First-principles data

MgWO4 (110)/BaSnO3 (110) heterostructure, lattice match 2 by r²SCAN+rVV10 with HSE06 band edges → valence band offset (film relative to the substrate) -0.485 eV, conduction band offset (film relative to the substrate) 1.74 eV
Fd-3m Mg2GeO4(110) on Fd-3m MgRh2O4(110) by r²SCAN+rVV10 with HSE06 band edges → valence band offset (film relative to the substrate) -2.24 eV, conduction band offset (film relative to the substrate) -0.106 eV
cubic ZnS (110)/GeSe (001) heterostructure by r²SCAN+rVV10 with HSE06 band edges → valence band offset (film relative to the substrate) -1.22 eV, conduction band offset (film relative to the substrate) 0.852 eV
MgF2 (100)/trigonal GeO2 (10-11) heterostructure by r²SCAN+rVV10 with HSE06 band edges → valence band offset (film relative to the substrate) -1.55 eV, conduction band offset (film relative to the substrate) 2.65 eV